[r²SCAN+rVV10] α-cristobalite SiO2(101) with 4.9 single silanols per nm², reaction O-H* + SiHMe(OEt)2 → O-SiHMe(OEt)* + EtOH (first ligand exchange), 1.63 nm² cell (remark: this method missed its lab check on barriers): energy barrier relative to the adsorbed reactants = 1.18 eV, relative energy of the TS (separated reactants = 0) = 0.09 eV, transition-state energy relative to the adsorbed products = 1.15 eV, overall energy barrier including desorption (largest rise from any state to a subsequent one) = 1.18 eV
[RPBE//r²SCAN+rVV10] NH2/NH-terminated β-Si3N4(0001) (6.0 NH2/nm², 6.0 NH/nm²), etch step (*N)2(*NH)Si(OCH3) + HF(g) → (*N)2SiF(OCH3)···*NH2 (HF adding across the Si-N back bond (to *NH)), 1.50 nm² cell (remark: r2SCAN+rVV10 missed its lab check on barriers): activation barrier relative to the adsorbed reactants = 1.68 eV
[HSE06-D3(BJ)//r²SCAN+rVV10] Si(110) with a monolayer of H (one on each outermost Si atom), etch step (*Si)(*SiH)SiF2 + HF(g) + NH3(g) → (*Si)SiF3 + *SiH2 + NH3(g) (HF breaking the Si-Si chain bond, with NH3 as the proton's relay; once the site has reacted with 1 HF), 1.25 nm² cell (remark: r2SCAN+rVV10 missed its lab check on barriers): activation barrier relative to the adsorbed reactants = 0.94 eV
[rev-vdW-DF2//r²SCAN+rVV10] otherwise clean Ge(001)-(2×1) surface, reaction I* + H* → HI(g) (recombinative desorption) at the two atoms of one dimer (Ge-I and Ge-H), 2.56 nm² cell (remark: r2SCAN+rVV10 missed its lab check on barriers; a lower path may exist; no saddle was found): forward activation energy = 1.86 eV
[RPBE//r²SCAN+rVV10] Si0.5Ge0.5(100): OH on each dimer Si, H on each dimer Ge, on alternate sides of the row, etch step (*GeH)(*Si)2Si(OH) + HF(g) → (*GeH)(*Si)SiF(OH) + *SiH (HF breaking the Si-Si back bond), at a site where one Si atom starts bonded to O at 1.66, Si at 2.35, Si at 2.37, Ge at 2.47 Å, 1.22 nm² cell (remark: r2SCAN+rVV10 missed its lab check on barriers; one random arrangement of the alloy): activation barrier relative to the adsorbed state = 1.69 eV, transition-state energy vs. reactants at infinite separation = 1.39 eV, activation energy of the reverse reaction = 1.85 eV
[r²SCAN+rVV10] bare monoclinic ZrO2(001), etch step *ZrCl2 + HCl(g) → *ZrCl2-Cl + H (on 1 O), where Cl is shared with Zr (HCl splitting its H-Cl bond; once the site has reacted with 2 HCl), 1.07 nm² cell (remark: not checked against measurements; no saddle was found; the surface is metastable, as it has a lower form): activation energy relative to the start of the reaction path = 0.00 eV